Simulation summary

compound  method  remark  vertical distance of Te above the outermost atomic plane, charge 0 [Å]  Te Bader charge, charge state 0 [e]  total spin magnetisation (q = -1) [μ_B]  nearest-neighbour Te–Se distance in charge state -1 [Å]  vertical distance of Te above the outermost atomic plane, charge -1 [Å]  Te Bader charge, charge state -1 [e]
Te adatom on a freestanding 2H-WSe2 monolayer  HSE06  such sites, shapes and spins missed their lab check  2.41  -0.11  1  2.90  2.71  -0.50